Computed values

The band of the O-H stretch of weakly hydrogen-bonded OH bonded to Si (the higher in wavenumber of 2 such; one mode per cell) at the reacting site before the step O-HfCl3* + NH3 → O-HfCl2(NH2)* + HCl (earlier: HfCl4 binds at O-H and loses Cl as HCl) on α-cristobalite SiO2(101) with 4.9 single silanols per nm² (1.6 nm² cell) was studied in PBEsol (remark: not checked against measurements), where its IR intensity per cell with the field normal to the surface equals 1.2 km/mol. The band of the Ge-H stretch of GeH bonded to Ge and two Si (one mode per cell) at the reacting site after the step AsH3(g) → AsH2* + H* (at the two atoms of one dimer (bare Ge and bare Ge)) on Si (001) (2×1 phase, H-capped elsewhere) (lateral cell size 2.4 nm²) was studied in PBEsol (remark: not checked against measurements; the product may have lower forms; rough, from few k-points), where its sum of the two in-plane components of the infrared intensity per cell equals 35 km/mol.